Simulation summary

A complex of a N-on-O substitution and an In-on-Zn substitution in wurtzite zinc monoxide [P6_3mc, #186] (charge +1, spin 1/2, about C1 symmetry, nucleus: Zn with 3 O at 1.95 to 1.99 Å and 1 N at 1.99 Å, 1.99 Å from the atom with the most spin) was studied in DD-PBE0 on HSE06 geometries, where its quadrupole coupling constant of ⁶⁷Zn equals -8.49 MHz and its N↑ − N↓ in the atom's Voronoi cell equals 0.024 electrons.